Calculations on Si on Se's site in MgZnSe2 (space group P-4m2) (an ordered alloy) with r²SCAN+rVV10 (remark: this charge state isn't settled) yield a Q$_{Bader}$(Si), q = +4 of 0.79 e, a Q$_{Bader}$(Si), q = +2 of 0.45 e, a Q$_{Bader}$(Si), q = 0 of -0.78 e and a Q$_{Bader}$(Si), q = -1 of -1.08 e.

With r²SCAN+rVV10, we obtain for a neutral Si atom on P's site in clean GaP(110) (1.25 nm² cell) a Bader charge of Si in the topmost layer of -0.19 e, a q(Si) from Bader partitioning, layer 2 of -0.17 e, a third-layer Si Bader charge of -0.20 e, a net Bader charge of the silicon atom in the fourth atomic layer of -0.17 e and a Bader atomic charge of Si in layer 6 of -0.17 e.